DFT results

formula  space group  case  theory  remark  result
LiKSO4  I-4  on the lattice of LiAgSO4  DFT-PBEsol  -  average nearest-neighbor distance 1.679 Å; average nearest-neighbor distance at the 4-coordinate K site 2.549 Å
Ge2As2Te5  No. 164  under uniaxial strain of +1.5% in the [0001] direction, other dimensions fixed  r²SCAN+rVV10  -  average nearest-neighbor distance 2.892 Å; d_min(As–first shell) 2.832 Å; longest As bond length in the first coordination shell 3.024 Å
Rb3RhH6  No. 225  -  DFT (LDA)  doubtful: it includes the strain energy of another functional's geometry  enthalpy of formation -0.45 eV/atom
Mg8SSe7  No. 156  -1.5% isotropic strain within the (0001) plane  evGW0@r²SCAN  -  calculated energy band gap 4.51 eV
TiAlCu3  No. 166  ordered, space group R-3m, 37% unlike pairs  DFT-PBEsol  -  enthalpy of formation -0.12 eV/atom
Sr3Sb2O4Te2  No. 166  -  rVV10  -  calculated lowest direct band-gap energy E_dir 1.567 eV
LaPtPdIn2  No. 129  -  PBEsol+DMFT  -  largest persistent d-electron local moment in the paramagnet 0.020 μB; instantaneous d-shell moment (maximum over sites) 0.679 μB; quasiparticle mass renormalization 1.005
CrAu2  I4/mmm  -  r²SCAN+rVV10  -  density of states N(E) averaged over approximately EF ± 0.4 eV 0.508 states/eV per atom; maximum site-projected spin moment 3.767 μB; orbital moment of the most magnetic element -0.040 μB